DFT results

* HfO2 (Pca21), Mg–vacancy complex (Mg_Hf–Va_O), charge +1, spin 1/2, on the O site with 3 Hf at a mean 2.10 Å, about C1 symmetry: PBEsol on HSE06 geometries (remark: this charge is never the stable one; the electron may be partly the host's own) net spin on all the Hf atoms -0.03 electrons, net spin on all the Mg atoms 0.00 electrons, net spin on all the O atoms 1.03 electrons